Simulation summary

Ba$_{2}$TaMoO$_{6}$ (Fm$\bar{3}$m) / r²SCAN / atomic volume 13.8 Å³/atom
YCu$_{4}$O$_{8}$ (P$\bar{1}$) / r²SCAN / density 5.06 g cm⁻³ / E$_{compound}$ − E$_{competing}$ phases 195 meV per atom / cohesive energy per atom 4.34 eV per atom / DOS at the Fermi level 0.39 per eV per atom
Mg$_{32}$TeSe$_{25}$S$_{6}$ (P$\bar{6}$m2) / GGA-PBEsol / calculated E$_{g}$ 2.32 eV
Cd$_{2}$ZnBeTe$_{4}$ (I$\bar{4}$2m) / HSE06+D3 / formation energy from the elements -0.45 eV per atom
ZrMo3Co3NiSi4 (P1) / r²SCAN / largest local moment 0.62 μ_B / saturation magnetic polarisation J$_{s}$ 0.00 T / abs((N_↑ − N_↓)/(N_↑ + N_↓)) at E$_{F}$ 0.00 % / energetic preference for ferromagnetism over the lowest-lying alternative ordering -5 meV per magnetic atom
AgCuZnSiTe$_{4}$ (Pc) / HSE / calculated E$_{g}$ 1.15 eV
ScIn$_{3}$P$_{4}$ (P6$_{3}$mc) / r2SCAN+rVV10 / net magnetic moment μ 0.00 μ_B/atom
Sr$_{5}$Ge$_{3}$(001) surface (P4/ncc) / r²SCAN / surface energy σ 0.74 J m-2